Computed values

DFT-r2SCAN gives a wurtzite InN(10-10) slab (6.1 Å thick layer) a mean distance to the nearest neighbour of 2.070 Å, a distance between the film's outermost nuclei of 4.110 Å and a shortest distance between two atoms of 2.047 Å.